Computed values

We ran rev-vdW-DF2 on F_Se in free-standing monolayer 2H-WSe2 (remark: not checked against measurements) and found that its defect formation energy in the neutral charge state, with chemical potentials set by F2 gas and solid Se is -0.41 eV.

When N on S's site in free-standing monolayer WS2 (2H) under 2% biaxial tension is calculated with r2SCAN+rVV10 (remark: not checked against measurements), the formation energy of the neutral defect, referenced to N2 gas and α-S is 1.80 eV.

When an adatom of S on free-standing monolayer MoS2 (2H) under 4% biaxial tension is calculated with DFT-HSE06 (remark: not checked against measurements), the formation energy of the neutral defect relative to α-S is 1.08 eV, the E_f (q = 0, Mo-rich) is 2.47 eV and the E_f (q = 0, S-rich) is 1.08 eV.

We ran DFT-HSE06 on Fe_Mo in free-standing monolayer 2H-MoSe2 (remark: a hybrid suits the metal reservoir poorly; a lower bound, as the guest's own compounds aren't counted; not checked against measurements) and found that its neutral defect formation energy (Mo-rich, Fe from bcc Fe) is 3.28 eV and its neutral defect formation energy (Se-rich, Fe from bcc Fe) is 0.97 eV.